Calculated properties

[RPBE] cubic Bi2Co3S2 (I213), (110) slab (remark: relaxed again to a volume 11% larger than its try's): RPBE ΔE_ads(*O) = 0.46 eV, E_ads of CO (RPBE) = -1.99 eV, difference in adsorption energy (O minus CO) calculated with the RPBE functional = 2.44 eV
[RPBE] Fe5Co9NiSi5 (Pmn21), (010) surface: RPBE ΔE_ads(*O) = -0.07 eV
[RPBE] Na2BiCu4O8 (I4/mmm), (101) surface (remark: relaxed again to a volume 8% larger than its try's): RPBE ΔE_ads(*O) = 2.70 eV, E_ads of OOH (RPBE) = 4.07 eV, difference in adsorption energy (O minus OOH) calculated with the RPBE functional = -1.38 eV
[RPBE] monoclinic Cu7MgV10 (C2/m), (001) slab: RPBE ΔE_ads(*O) = 0.24 eV, E_ads of CO (RPBE) = -0.79 eV, difference in adsorption energy (O minus CO) calculated with the RPBE functional = 1.04 eV
[RPBE] orthorhombic CuNi2Zn (Pmma), (210) slab, slab: large: RPBE ΔE_ads(*O) = 0.48 eV
[RPBE] cubic La3Pd12S16Th (Fm-3), (211) slab: RPBE ΔE_ads(*O) = 0.52 eV, E_ads of CO (RPBE) = -0.80 eV, difference in adsorption energy (O minus CO) calculated with the RPBE functional = 1.33 eV
[RPBE] Nb2GaGe2Si (Pmma), (001) surface, slab: large: RPBE ΔE_ads(*O) = 0.38 eV
[RPBE] hexagonal GaPd2Y (P63/mmc), (11-20) slab: RPBE ΔE_ads(*O) = -0.76 eV
[RPBE] trigonal Ir15Mo5Os4 (P-3m1), (0001) slab: RPBE ΔE_ads(*O) = -0.18 eV, RPBE ΔE_ads(*N) = -0.25 eV, RPBE adsorption energy of N relative to that of O = -0.06 eV
[RPBE] hexagonal Nb3S6Sc (P6322), (0001) slab: RPBE ΔE_ads(*O) = -0.50 eV, E_ads of CO (RPBE) = -0.78 eV, difference in adsorption energy (O minus CO) calculated with the RPBE functional = 0.28 eV
[RPBE] tetragonal Co2Ni2Zn (I4/mmm), (001) slab: RPBE ΔE_ads(*O) = 0.89 eV
[RPBE] orthorhombic Mn4Nd3Sn4 (Immm), (011) slab: RPBE ΔE_ads(*O) = -0.86 eV, RPBE ΔE_ads(*N) = 0.23 eV, RPBE adsorption energy of N relative to that of O = 1.09 eV
[RPBE] MoGaAl (Cmcm): RPBE ΔE_ads(*O) = -0.40 eV, E_ads of CO (RPBE) = -1.74 eV, difference in adsorption energy (O minus CO) calculated with the RPBE functional = 1.34 eV
[RPBE] orthorhombic ordered Mg0.5Cd0.5Co4B4 (Pmmn), (001) slab: RPBE ΔE_ads(*O) = 0.63 eV
[RPBE] tetragonal BiLaS (P4/nmm) (remark: −0.43 eV on another face): RPBE ΔE_ads(*O) = 0.11 eV
[RPBE] orthorhombic Ir3KO6 (Cmcm), (001) slab, slab: large (remark: relaxed again to a volume 8% larger than its try's): RPBE ΔE_ads(*O) = 3.18 eV, E_ads of OOH (RPBE) = 3.47 eV, difference in adsorption energy (O minus OOH) calculated with the RPBE functional = -0.30 eV
[RPBE] Fe2Pd7 (C2/m), (310) surface: RPBE ΔE_ads(*O) = 0.84 eV
[RPBE] orthorhombic In3N (Imm2), (100) slab: RPBE ΔE_ads(*O) = 0.61 eV, E_ads of CO (RPBE) = -0.01 eV, difference in adsorption energy (O minus CO) calculated with the RPBE functional = 0.63 eV
[RPBE] Ni29Al5P5 (P4mm), (001) surface: RPBE ΔE_ads(*O) = 0.19 eV, RPBE ΔE_ads(*N) = -0.58 eV, RPBE adsorption energy of N relative to that of O = -0.77 eV
[RPBE] Cu3Au-type Ag3Au, (111) slab, slab: large: RPBE ΔE_ads(*O) = 2.28 eV, E_ads of OH (RPBE) = 0.82 eV, difference in adsorption energy (O minus OH) calculated with the RPBE functional = 1.46 eV
[RPBE] monoclinic CoNiPt (P2/m), (001) slab, slab: large: RPBE ΔE_ads(*O) = 1.37 eV
[RPBE] rhombohedral Ag2NiPt2 (R-3m), (0001) slab, slab: large: RPBE ΔE_ads(*O) = 2.38 eV, E_ads of OOH (RPBE) = 4.32 eV, difference in adsorption energy (O minus OOH) calculated with the RPBE functional = -1.94 eV
[RPBE] orthorhombic GaGe2LiNi4Zn4 (Imma) (remark: −0.14 eV and −0.52 eV on other faces): RPBE ΔE_ads(*O) = -0.31 eV
[RPBE] cubic As4Sc3Zr (Pm-3m), (100) slab, slab: large: RPBE ΔE_ads(*O) = 0.03 eV